Calculated properties

HSE03 run on TiNb4C4 (I4/m), uniaxial [110] strain of -1% finished: calculated band gap = 0.00 eV
WC run on K2NiF4-type Ca2GeO4 (I4/mmm), +1.5% (100) biaxial strain finished: hole mass (harmonic mean over directions) = 1.272 m_e
optB88-vdW run on Al4N2AsSb (Pmm2), -2% (100) biaxial strain finished: density of states within about 0.2 eV of the Fermi level = 0.258 states/eV per atom
HSE06+D3(BJ) run on ZrTi2Se6 (P-31m) (remark: doubtful) finished: calculated smallest direct gap = 0.993 eV
HSE12s run on MnIrCoPb (F-43m) finished: bulk modulus = 129 GPa
SevenNet-0 (machine-learned potential) run on MgCu4P2 (R-3m), uniaxial [11-20] strain of -2% finished: energy relative to the unstrained cell = -0.131 meV/atom, uniaxial stress, positive in tension = 0.486 GPa
LDA run on ordered Mg0.125Zn0.875O (P3m1) finished: calculated smallest direct gap = 1.202 eV
MACE-MPA-0 (machine-learned potential) run on Cu2ZnGeTe4 (Aem2) finished: formation energy = -0.21 eV per atom
r2SCAN run on ordered AlAs0.4Sb0.6 (R-3m), uniaxial [0001] strain of +2% finished: density of states within about 0.2 eV of the Fermi level = 0.352 states/eV per atom, energy relative to the unstrained cell = 2.656 meV/atom, uniaxial stress, positive in tension = 1.915 GPa
rSCAN run on ZrSiS4 (I41/amd), at 1 GPa finished: calculated smallest direct gap = 2.070 eV
vdW-DF3-opt1 run on Te (P212121) (remark: doubtful: it includes the strain energy of another functional's geometry) finished: energy relative to the P41 structure = -25.60 meV/atom
PET-OMat-S (machine-learned potential) run on Cd6S4SeTe (Cm) (remark: without LO-TO splitting) finished: highest zone-center phonon = 271 cm⁻¹
rVV10 run on ordered HfSe0.5Te0.25S1.25 (Cm) (remark: without LO-TO splitting) finished: highest zone-center phonon = 305 cm⁻¹
PBEsol run on BaCuBiS3 (P2_1/m), +1.5% axial strain along [010] at fixed cross-section finished: energy relative to the unstrained cell = 1.671 meV/atom, uniaxial stress, positive in tension = 1.566 GPa
HSE06 run on AgBiTe2 (R-3m), initial symmetry R-3m (remark: doubtful: it includes the strain energy of another functional's geometry) finished: formation energy = -0.20 eV per atom
HSE12s run on Pu2O2S (P-3m1) finished: calculated band gap = 0.82 eV
MACE-MPA-0+D3(BJ) (machine-learned potential) run on SrCu2GeS4 (P3221) finished: formation energy = -0.89 eV per atom
SevenNet-0 (machine-learned potential) run on Ti4Mn3Fe (I4/mmm), +1.6% axial strain along [001] at fixed cross-section finished: energy relative to the unstrained cell = 3.781 meV/atom, uniaxial stress, positive in tension = 5.620 GPa
r2SCAN+D3(BJ) run on CaS2C2O6F6 (R-3) finished: electron effective mass = 0.93 electron masses
HSE06 run on K2MgZrSe3S (C2/m), C2/m atomic arrangement with 50% mixed pairs finished: density = 3.761 g/cm³, mean distance to the nearest neighbour = 2.799 Å, lattice constant a = 13.70 Å, lattice constant b = 7.943 Å, lattice constant c = 8.771 Å, β of the conventional cell = 121.1 °
PBEsol run on ordered Ba0.5Sr0.5Se0.5Te0.5 (R3m) finished: electron effective mass = 0.37 electron masses
HSEsol run on Co4AgNi (P-6m2) finished: density of states within about 0.2 eV of the Fermi level = 0.261 states/eV per atom, spin polarisation near the Fermi level = -15.95 %, largest spin moment on one atom = 2.200 μB
r2SCAN run on MoCrPt6 (P4/mmm), +3% biaxial strain in the (100) plane, other dimensions held finished: magnetic moment = 0.58 μB per atom
GFN1-xTB (tight binding) run on Ga2AlAs3 (Cmc21), Cmc21 order with 44% unlike pairs finished: volume = 23.2 Å³ per atom